formula	system	theory	remark	⁶⁷Zn quadrupolar coupling constant C_Q [MHz]
amorphous InGaZnO₄ (a-InGaZnO₄)	Zn atom (bonded to 4 O; 3.27 Å from the defect) at an O vacancy holding two H (charge 0; as two H on metals; the missing O was bonded to 2 Ga and 1 Zn; nearest metals Ga at 1.9 Å, Zn at 2.1 Å, Ga at 2.5 Å, Ga at 3.1 Å and Zn at 3.4 Å)	LAK on r2SCAN geometries	such values missed their lab check; a learned potential made the glass	25.6